RbClO$_4$ [Pnma] / r²SCAN / highest phonon frequency 1194 cm-1 / highest longitudinal phonon frequency at gamma 1194 cm-1 / mean phonon frequency 436 cm-1 / Debye temperature of the mean phonon frequency 836 K / widest phonon gap 314 cm-1 / zero point energy 81.1 meV/atom
LiSr2SiO4F [P21/m] / r²SCAN / highest phonon frequency 1054 cm-1 / highest longitudinal phonon frequency at gamma 1054 cm-1 / mean phonon frequency 362 cm-1 / Debye temperature of the mean phonon frequency 695 K / widest phonon gap 292 cm-1 / zero point energy 67.3 meV/atom
stannite Cu2ZnSiS4 [I-42m] / r²SCAN / highest phonon frequency 530 cm-1 / highest longitudinal phonon frequency at gamma 528 cm-1 / mean phonon frequency 239 cm-1 / Debye temperature of the mean phonon frequency 458 K / widest phonon gap 93 cm-1 / zero point energy 44.4 meV/atom
PdZrF$_6$ [P$\bar{3}$1c] / r²SCAN / highest phonon frequency 624 cm-1 / mean phonon frequency 260 cm-1 / Debye temperature of the mean phonon frequency 499 K / widest phonon gap 128 cm-1 / zero point energy 48.4 meV/atom / isochoric specific heat at 298 K 0.546 J/(g K)
Mg$_2$Ge$_3$O$_8$ [C2/m] / r²SCAN / highest phonon frequency 794 cm-1 / highest longitudinal phonon frequency at gamma 782 cm-1 / mean phonon frequency 427 cm-1 / Debye temperature of the mean phonon frequency 820 K / widest phonon gap 0 cm-1 / zero point energy 79.5 meV/atom
NiTeO4 [P21/c] / r²SCAN+U / highest phonon frequency 779 cm-1 / highest longitudinal phonon frequency at gamma 778 cm-1 / mean phonon frequency 395 cm-1 / Debye temperature of the mean phonon frequency 757 K / widest phonon gap 23 cm-1 / zero point energy 73.4 meV/atom
Bi8Te9 [R-3m] / r²SCAN+rVV10 (remark: may be too low, without LO-TO splitting) / highest phonon frequency 144 cm-1
triclinic InPSe₂S₂ [P1, no. 1] / r²SCAN+rVV10 / highest phonon frequency 555 cm-1 / highest longitudinal phonon frequency at gamma 552 cm-1 / mean phonon frequency 213 cm-1 / Debye temperature of the mean phonon frequency 408 K / widest phonon gap 83 cm-1 / zero point energy 39.6 meV/atom
MoMn2P12 [C2/c] / r²SCAN (remark: may be too low, without LO-TO splitting) / highest phonon frequency 531 cm-1
half-Heusler ScAuSn / r²SCAN (remark: may be too low, without LO-TO splitting) / highest phonon frequency 245 cm-1
Lu$_4$Zr$_3$O$_{12}$ [P1] / r²SCAN / highest phonon frequency 728 cm-1 / highest longitudinal phonon frequency at gamma 725 cm-1 / mean phonon frequency 338 cm-1 / Debye temperature of the mean phonon frequency 647 K / widest phonon gap 23 cm-1 / zero point energy 62.8 meV/atom
YSnF$_7$ [P2$_1$] / r²SCAN / highest phonon frequency 654 cm-1 / highest longitudinal phonon frequency at gamma 646 cm-1